Task: estimate the r2SCAN result for ScHfSn (P4/nmm).
Answer: near-Fermi-level density of states (DOS, window half-width ≈ 0.2 eV) 0.547 states/eV per atom

Task: estimate the HSE06 result for Zr4BN3 (Pm-3m) (at 2 GPa).
Answer: near-Fermi-level density of states (DOS, window half-width ≈ 0.2 eV) 0.270 states/eV per atom